DFT results

Formula; System; Theory; Remark; Interlayer binding energy (per interface) [meV/Å²]
a 5-layer stack of WSe2 in AbA CaC AbA BaB AbA stacking; sites lettered from the bottom, anions in capitals; rev-vdW-DF2; "not checked against measurements; sensitive to the choice of valence shells"; 22.79
4L WS2 with the stacking sequence AbA-CaC-AcA-CaC; sites lettered from the bottom, anions in capitals; rev-vdW-DF2; "not checked against measurements; this method probably binds layers somewhat too strongly"; 22.72